HSE06 hybrid DFT predicts that ZnGeP2O7 (space group P3) has a calculated smallest valence-to-conduction band separation at the same k-point of 6.18 eV.
r2SCAN+rVV10 predicts that RbNaBe2F6 (space group P1) has a density ρ of 2.91 g cm⁻³, a ΔE vs. competing phases of 26 meV/atom and an E_coh of 4.86 eV/atom.
r2SCAN meta-GGA predicts that YZrCN (space group R3m) has a volume of 13.9 Å³ per atom.
r2SCAN meta-GGA gives Li₁₂Zn₃Al₃Sn₂ (space group R3m) a lowest optical phonon frequency at Γ of 50 1/cm and an ω_max(Γ) without LO-TO splitting of 409 1/cm.
r2SCAN+D4 gives Cu₂NbCl₇ (space group P1) a total magnetic moment per atom of 0.00 μB/atom.
r2SCAN meta-GGA predicts that CuF₃ (space group R-3c) has a density ρ of 4.53 g cm⁻³, a ΔE vs. competing phases of -160 meV/atom and an E_coh of 3.30 eV/atom.
r2SCAN meta-GGA gives orthorhombic LaGaO₃ an electron DOS mass of 0.48 m₀, an electron effective mass in the lightest direction of 0.40 m₀, an electron effective mass in the heaviest direction of 0.58 m₀, an energy separation to the next conduction band at the CBM of 0.58 eV, a hole density-of-states effective mass of 5.36 m₀ and a smallest principal effective mass of holes of 1.94 m₀.
PET-MAD scaled to r2SCAN, in a cluster expansion on structures that the potential relaxed and DFT didn't gives Li₃IrPd₂ (space group P-6m2) (pair: Ir Pd) an order–disorder temperature T_OD from a cluster expansion fitted to ML-potential energies and scaled to DFT of 538 K, a complete disordering temperature (MLIP-based cluster expansion, scaled to DFT) of 591 K, a degree of antisite disorder at T = 1000 K from an ML-potential cluster expansion rescaled to DFT of 66.7 % and an ordering energy from an MLIP-based cluster expansion, scaled to DFT of 23 meV/atom.
r2SCAN, of the electrons alone, at long wavelengths gives RbAgBi₂O₄ (space group P-3m1) a refr. index of 2.342 and a double refraction of 0.390.
DFT (PBEsol) gives Pa₂CuSi₃ (space group P-6m2) a thermal pressure coefficient at 300 K (PBEsol) of 3.37 MPa/K.
r2SCAN+rVV10 gives SnS (space group Pmn21) a total magnetic moment per atom of 0.00 μB/atom.
DFT (PBEsol) gives Ir2GaGe (space group Fm-3m) (wavelength: 800, thickness: 10) a C* value in CIELAB colour space of 3, a solar-weighted absorptance of a planar surface of 39 %, a visible light transmittance of a film 10 nm thick of 27 %, a spectral width of the hyperbolic region of 0.00 eV and a reflectance contrast between polarisations at 800 nm of 0 points.
r2SCAN meta-GGA predicts that AgSCN (space group C2/c) has a total magnetic moment per atom of 0.00 μB/atom.
DFT (PBE) predicts that KI4 (space group P4/mcc) has an E_f of -0.44 eV/atom.
r2SCAN+rVV10 predicts that KSn2I4Br (space group I4/mcm) has a total magnetic moment per atom of 0.00 μB/atom.
r2SCAN with spin-orbit coupling predicts that K₂PbSnO₃ (space group R3m) has a valley splitting energy at the top of the valence band with the r2SCAN meta-GGA of 0.000 meV.